We ran DFT (r2SCAN) on Y on Hf's site next to interstitial F in monoclinic HfO2 (P21/c) (remark: Y_Hf–F_i can rearrange into a lower defect; F_i can rearrange into a lower defect) and found that its binding energy (positive if they attract) (Y_Hf(-1) + F_i(-1) → Y_Hf–F_i(-2)) is 0.26 eV.